Calculated properties

With DD-RSH-CAM, we obtain for the copper interstitial in zircon-type HfSiO₄ a nearest-neighbour distance dNN of Cu (neighbour: O), charge +3 of 1.87 angstrom, a nearest-neighbour distance dNN of Cu (neighbour: O), charge +2 of 1.85 angstrom, a nearest-neighbour distance dNN of Cu (neighbour: O), charge +1 of 1.94 angstrom and a nearest-neighbour distance dNN of Cu (neighbour: O), charge -1 of 2.07 angstrom.